DFT results

r²SCAN gives Ni16Pa6Si7 [Fm-3m] a volumetric mass density of 10.27 g/cm^3, an energy above the lowest-energy combination of other phases of 55 meV/atom, an atomisation energy per atom of 5.61 eV/atom and a D(E_F) of 0.41 per eV per atom. r²SCAN predicts that YScGe [Cmcm] has a volumetric mass density of 4.86 g/cm^3, an energy above the lowest-energy combination of other phases of 38 meV/atom, an atomisation energy per atom of 4.83 eV/atom and a D(E_F) of 0.38 per eV per atom. r²SCAN gives MnNi3H2 [P4/mmm] a volumetric mass density of 7.84 g/cm^3, an energy above the lowest-energy combination of other phases of 25 meV/atom, an atomisation energy per atom of 3.75 eV/atom and a D(E_F) of 0.28 per eV per atom. r²SCAN gives LaGa2B3O9 [P321] a volumetric mass density of 4.96 g/cm^3, an energy above the lowest-energy combination of other phases of 27 meV/atom and an atomisation energy per atom of 6.24 eV/atom.